Simulation summary

Ga/F co-doped SrZrO3 perovskite (1 Ga replacing Zr and 1 F replacing O per 8 f.u.), lowest arrangement found, stress-free, space group P1, pseudocubic axes a ≤ b ≤ c by r2SCAN+rVV10 (remark: not checked against measurements; the cell is polar, so this may be a frozen ferroelectric's response; includes local shifts around the defects) → ionic contribution to the polarization based on formal charges 1.5 μC/cm²
conversion of WBr5(g) + 5/2 BH3(g) into W(s) + 5/2 BHBr2(g) + 5/2 H2(g) by CCSD(T) with measured sublimation enthalpies → reaction enthalpy at 298 K -3.49 eV
bare tetragonal SrTiO3(001), SrO-ended, after 0.8 O per nm² were each replaced by 2 Cl, 1.21 nm² cell by r2SCAN+rVV10 (remark: from a provisional projection) → baseline mean ICOHP per surviving Ti–O back bond, prior to modification, surface Ti that goes on to bond 1 added Cl -4.44 eV, back-bond strength as mean ICOHP after modification, intact Ti–O bonds of surface Ti bonded to 1 added Cl -5.23 eV
a-InGaO (In:Ga = 1:1), O atom (bonded to 2 In and 1 Ga; 2.96 Å from the defect) at an O vacancy (charge +2; the missing O was bonded to 3 In and 1 Ga; nearest metals In at 2.4 Å, In at 2.5 Å, Ga at 2.7 Å, In at 2.7 Å and Ga at 3.2 Å) by DFT-r2SCAN (remark: not checked against measurements; a learned potential made the glass; the structure isn't a minimum in HSE06; without the cell's charged background, about 0.2 eV higher per unit of positive charge; with the core hole its sign may differ) → O 1s XPS binding energy shift (initial-state approximation) referenced to the mean of all O sites in the defect-free film -0.21 eV, O 1s binding energy shift without final-state effects, relative to the same atom in the absence of the defect -0.04 eV
Si2H6* → 2 SiH3* over Si-terminated CoSi2(111) bearing 6.3 CH2CHCH2 per nm², 1.12 nm² cell by harmonic transition-state theory on rev-vdW-DF2 (remark: this method missed its lab check on clean surfaces' barriers; the surface itself rearranges; the layer rearranges into a higher form than its reference, and a lower one may exist; the search may have missed a lower arrangement of the layer; no saddle, and the path may rise further) → log10(k_rev/s⁻¹) at 300 °C, per site at unit coverages 1.6
wurtzite gallium nitride [P63mc], defect pair of interstitial F and a Sc substitutional on Ga, in its lowest form at each charge by DFT-HSE06 (remark: not checked against measurements) → P_min (q = -1, EF at VBM), lowest principal value of the elastic dipole tensor Pij (P > 0 for expansion) 16.4 eV, intermediate principal value of the elastic dipole tensor (positive = expansive) for charge state -1, Fermi level at the VBM 16.5 eV, maximum eigenvalue of the elastic dipole tensor Pij for q = -1 and EF = E_VBM (positive = expansive) 17.2 eV
reaction Pt(cod)* + O* → Pt* + cyclo[CH(O)CH2CH2CHCHCH2CH2CH]* on Pt(111), cod: 1,5-cyclooctadiene by harmonic transition-state theory on r2SCAN+rVV10//rev-vdW-DF2 (remark: the same calculation in rev-vdW-DF2 missed its lab check on barriers; the saddle is only one stage's, and another may be higher; DFT didn't follow the whole path) → log10(kf/s⁻¹) at 200 °C, per site at unit coverages -15.0, log10(kf/s⁻¹) at 300 °C, per site at unit coverages -10.3, log10(kf/s⁻¹) at 400 °C, per site at unit coverages -7.1, log10(k_rev/s⁻¹) at 300 °C, per site at unit coverages 1.9
Ti [P63/mmc], free-standing 2.32 nm thick (0001) film, 10 atomic layers by RPBE on rescaled r2SCAN geometries (remark: not checked against measurements) → energy ΔE above the bulk crystalline phase (T = 0 K) 0.171 eV per atom, excess energy normalized by the nominal surface area at 0 K 1.79 J/m²
zincblende boron phosphide [F-43m], interstitial Cl, charge +1, no free-carrier scattering, 1e20 defects/cm³, 300 K, relaxation-time approximation by PBEsol (partly with r2SCAN force constants) + T-matrix and Boltzmann transport (remark: the same calculation in r2SCAN missed its lab check on dopants that give free carriers; from a small supercell, whose images affect the defect strongly) → cut-off frequency below which phonon modes account for 50% of the lattice heat conduction 3.8 THz, phonon mean-free-path threshold below which 50% of heat conduction occurs 560 nm
Si3N4 (amorphous, surface F: 4.3 nm⁻², surface NH: 4.3 nm⁻²), etch step (*N)2(*NH)SiF + HF(g) + HF(g) → (*N)(*NH)SiF2 + *NH + HF(g) (HF breaking the Si-N back bond (to *N), with a second HF as the proton's relay), at the Si that starts bonded to F at 1.59, N at 1.69, N at 1.80 and N at 1.84 Å, whose 1.80 Å bond breaks, 1.16 nm² cell by RPBE//r2SCAN+rVV10 (remark: not checked against measurements; one patch of a glass that a learned potential made; one site of one small amorphous model; the surface is metastable, as it has a lower form) → ΔE_ads of the co-adsorbed reactant pair (negative if favorable) -0.56 eV, energy of reaction for the most favourable site examined, with reactants and products at infinite separation -1.71 eV
reaction Ni(CH2CHCH2)(Cp)* → Ni(cyclo[CCHCHCHCH])(CH2CHCH2)* + H* on Ni-terminated δ-Ni2Si(100) (axes b < a < c) precovered with 13.4 Si per nm², 1.05 nm² cell by RPBE//rev-vdW-DF2 (remark: the surface itself rearranges; DFT didn't follow the whole path; it binds differently on the clean surface) → ETS(covered) − ETS(clean), both relative to the gas phase 0.01 eV
monoclinic hafnium oxide [P21/c], defect pair of an Y substitutional on Hf and a C substitutional on O, charge +2, spin 1/2, on the O site with 3 Hf at a mean 2.08 Å, about C1 symmetry, nucleus: O with 1 C at 1.37 Å, 1 Hf at 2.12 Å and 1 Y at 2.29 Å, 1.37 Å from the atom with the most spin by DD-PBE0 on HSE06 geometries → isotropic part of the ¹⁷O hyperfine tensor -13.1 MHz, anisotropic ¹⁷O hyperfine coupling constant b (A∥ = a + 2b) -21.3 MHz, ¹⁷O quadrupolar coupling constant CQ -7.68 MHz, N↑ − N↓ in the atom's Voronoi cell 0.122 electrons
a-GaZnO (Ga:Zn = 1:2), Zn atom (neighbours O at 1.85, 1.88 and 1.92 Å; nearest metal Ga at 3.01 Å), defect-free, quenched sample 5 by DFT-r2SCAN (remark: not checked against measurements; a learned potential made the glass) → Zn 1s XPS binding energy shift (initial-state approximation) referenced to the mean of all Zn sites in the defect-free film 0.21 eV
Mg-decorated Σ7(321)/[-111] STGB in fcc-Ir, substituting for Ir, 1.21 solute atoms per nm² by r2SCAN + Landauer transport (remark: this method missed its lab check on pure metals' clean boundaries; may not be converged) → change in specific resistance relative to the clean grain boundary 0.034 fΩ m², Sharvin-corrected specific resistance 0.789 fΩ m², average electron reflection coefficient 61.2 %, area-normalised Landauer conductance, G/A 0.7764 ×10¹⁵ S/m²
cubic boron nitride, vacancy on the B sublattice, net spin 3 μB at charge 0 and 2 μB at charge -1 by DD-r2SCAN (remark: such values missed their lab check) → reorganization energy in charge state 0, from the optimized geometry of charge state -1 0.54 eV, Huang–Rhys factor on the q = 0 potential energy surface, starting from the q = -1 structure 4.8, energy of the effective phonon mode at charge 0, 1D configuration coordinate for the 0/-1 transition 100 meV, reorganization energy in charge state -1, from the optimized geometry of charge state 0 0.58 eV, Huang–Rhys factor on the q = -1 potential energy surface, starting from the q = 0 structure 4.9, energy of the effective phonon mode at charge -1, 1D configuration coordinate for the 0/-1 transition 109 meV
post-reaction adduct of the vapor-phase protonolysis ReF6 + (CH3)2NNH2 → Re(CH3N(CH3)NH)F5 + HF, doublet by ωB97X-D3(BJ) → S − S(separated reactants) at 298 K and 1 bar -168.1 J/(mol K), sum of Hirshfeld atomic charges Σq over the fragment from reactant 1 -0.47 e, integrated spin density on the atoms of reactant 1 0.99